According to DFT-r2SCAN, Al_Zn-V_Zn in B4 ZnO (charge -1, C1 symmetry, local vibrational mode: the 2nd highest of 7 found about its light atoms, mainly a stretch of O-Al) (remark: its lab check passed, but had no case like this; the defect has a further local mode, which wasn't calculated) has a Δω_harm (¹⁶O → ¹⁸O at an O site 1.79 Å from the defect Al) of -10.5 cm⁻¹.
According to DFT-r2SCAN, N on O's site next to a vacancy of O in α-Al2O3 (R-3c) (charge 0, C1 symmetry, local vibrational mode: the only one) (remark: its lab check passed, but had no case like this) has a ν_harm(¹⁵N) − ν_harm(¹⁴N) for isotopic substitution of the defect N of -22.2 cm⁻¹.
At the DFT-r2SCAN level, O_Se-O_Se in 2H-WSe₂ (2H polytype, at the measured lattice, charge 0, D3h symmetry, local vibrational mode: the 4th highest of 4, shared by the defect's O and O, 2-fold degenerate) shows a ¹⁶O → ¹⁸O isotope shift of the harmonic frequency (both defect O atoms substituted) of -25.9 cm⁻¹.
At the DFT-r2SCAN level, a vacancy of As next to interstitial H in zinc-blende GaAs (F-43m) (charge +2, C3v symmetry, local vibrational mode: the highest of 2, mainly a stretch of Ga-H) shows a harmonic frequency shift on replacing the defect's hydrogen with deuterium of -472.9 cm⁻¹ and a ratio of harmonic wavenumbers before and after replacing the H atom in the defect with deuterium of 1.405.